DFT results

NiTaTe2 (#53), nanosheet, 2 layers | vdW-DF3-opt1 | work function 4.45 eV
RhFe2Zr3, thin (110)-oriented layer, about 9 Å thick ({110} on the underlying cubic axes), with Ni for the outermost Fe | r2SCAN meta-GGA (remark: doubtful) | work function 3.78 eV
Rh2RuZr3(10-10) slab (#164), 11.9 Å film | HSE06 hybrid DFT | work function 3.66 eV
AuMg2Ba, thin (001)-oriented layer, about 13 Å thick (on the ordered crystal's own axes), with In for the outermost Mg | HSEsol | work function 3.71 eV